1. Ta2W3 (Fmmm, no. 69), uniaxial [100] strain of +2%: RPBE density of states within about 0.2 eV of the Fermi level 0.584 states/eV per atom
2. dhcp Al: r2SCAN density of states within about 0.2 eV of the Fermi level 0.363 states/eV per atom, mean Fermi velocity 13.79 10⁵ m/s
3. Sr2NbTiO6 (I4/m, no. 87): PBE density of states within about 0.2 eV of the Fermi level 0.221 states/eV per atom
4. TiNiSi4 (F222, no. 22), at 10 GPa: PW91 density of states within about 0.2 eV of the Fermi level 0.545 states/eV per atom